crystal  space group  case  method  remark  lattice thermal conductivity at 300 K (free paths limited by boundaries to 20 nm) [W/(m K)]  lattice thermal conductivity at 300 K (free paths limited by boundaries to 100 nm) [W/(m K)]  lattice thermal conductivity at 300 K (free paths limited by boundaries to 1000 nm) [W/(m K)]
ZnInGaO4  R3m, rhombohedral  oxygen monovacancy (V_O), ordered model, O site with 1 Ga and 3 In nearest neighbors, neutral defect density 1e20 cm⁻³, isotropic average  HSE06 (partly with r2SCAN force constants) + T-matrix and Boltzmann transport  the same calculation in r2SCAN missed its lab check; the real, disordered material conducts heat much less well; a lower structure may have been missed; this charge state may not be the stable one  4.91  7.82  12.4